Simulation summary

Crystal & Space group & System & Theory & Remark & Result \\
\hline
amorphous indium-zinc oxide (5:1 In:Zn) & - & O atom (bonded to 4 In; to 3 In without the defect; 2.71 Å from the defect) at an O vacancy holding one H (charge +1; as H on metal; the missing O was bonded to 4 In; nearest metals In at 2.0 Å, In at 2.4 Å, In at 2.4 Å, In at 2.9 Å and In at 3.4 Å) & r2SCAN & not checked against measurements; a learned potential made the glass; without the cell's charged background, about 0.2 eV higher per unit of positive charge; with the core hole its sign may differ & initial-state chemical shift of the O 1s binding energy from its mean in the defect-free film 0.08 eV; initial-state O 1s core-level shift (CLS) from the same atom's binding energy in the pristine structure 0.28 eV \\
amorphous In-Zn oxide (In:Zn = 2:1) & - & O atom (bonded to 2 In and 1 Zn; 3.17 Å from the defect) at interstitial H (charge -1; as H on metal; nearest metals Zn at 1.7 Å, In at 2.1 Å, In at 3.0 Å, Zn at 3.3 Å and In at 3.9 Å) & r2SCAN & not checked against measurements; a learned potential made the glass; usually not the lowest form at this charge; without the cell's charged background, about 0.2 eV higher per unit of positive charge; with the core hole its sign may differ & initial-state chemical shift of the O 1s binding energy from its mean in the defect-free film -0.09 eV; initial-state O 1s core-level shift (CLS) from the same atom's binding energy in the pristine structure 0.01 eV \\
clean Co(0001) & - & intact adsorbed CF3COOH, θ = 1.19 nm⁻² & r2SCAN on r2SCAN+rVV10 geometries & - & Φ (with adsorbate) 4.91 eV \\
hydroxylated α-Al$_{2}$O$_{3}$(0001) slab carrying 15.3 bridging OH groups per square nanometer of surface & - & surface O atom (bonded to H and 2 Al, and to Ta of the adsorbate; donating 2 H bonds to O; 0.2 Å above the adsorbate-free surface's top heavy atom) beside intact adsorbed Ta(NtBu)(NMe2)3, θ = 0.73 nm⁻² & r2SCAN on r2SCAN+rVV10 geometries & - & ground-state q$_{Bader}$(O) -1.50 e; QTAIM charge of O in the presence of the core hole, including the hole's charge -0.93 e \\
polar orthorhombic HfO$_{2}$ & Pca2$_{1}$ & oxygen-hydrogen pair (O$_{\mathrm{i}}$–H$_{\mathrm{i}}$), charge -1, at a 3-fold site of O, C1 symmetry, local vibrational mode: the 3rd highest of 3, a bend or wag of H across its bond to O & r2SCAN & - & Δω$_{harm}$ (¹⁶O → ¹⁸O at the defect O) -1.5 cm⁻¹ \\
Sb_5 adsorbed on the (2×2) O(hcp)/Ru(0001) surface at 0.25 ML O coverage & - & minimum-energy configuration found, non-reacted with the surface & RPBE & the same calculation in r2SCAN+rVV10 missed its lab check; rests on an intact structure that is metastable against reacting with the surface & E_3 + E_2 − E$_{N}$ (adsorbed clusters, N the total number of atoms) -0.94 eV \\
diamond (C) & - & substitutional silver atom, charge +1, spin 1, about C3v symmetry, nucleus: C with 3 C at 1.48 to 1.51 Å and 1 Ag at 1.89 Å, with the most spin, mean of 3 alike & HSE06 & - & isotropic ¹³C hyperfine coupling constant 28.2 MHz; ¹³C anisotropic hyperfine parameter b (A∥ = a + 2b) 24.7 MHz; atomic spin population (Voronoi partitioning) 0.400 electrons; atomic s spin population ρ$_{s}$ (PAW sphere) 0.017 electrons; p-projected spin magnetization within the atom's PAW sphere 0.267 electrons \\
single sheet of h-BN & - & reaction ZnEt2 → ZnEt* + Et* (dissociative adsorption), calculated in a cell of 1.35 square nanometers & RPBE//r2SCAN+rVV10 & not checked against measurements & reactant adsorption energy (negative if bound) 0.34 eV; final-state energy referenced to the separated reactants 1.99 eV \\